First-principles data

| formula | symmetry | case | theory | remark | F 1s core-level binding energy shift relative to substitutional F on the O site in charge state +1 [eV] | initial-state F 1s binding-energy shift with respect to the F_O defect with charge +1 [eV] | final-state screening term in ΔEB(F 1s) relative to F_O(q = +1) [eV] |
|---|---|---|---|---|---|---|---|
| cubic Sc2O3 | Ia-3 | F on O's site next to N on O's site, charge 0, atom: F with 4 Sc at 2.15 to 2.33 Å and 4 O at 2.71 to 2.76 Å, part of the defect | r²SCAN ΔSCF | such values missed their lab check, which had only other elements | -0.39 | -0.36 | -0.03 |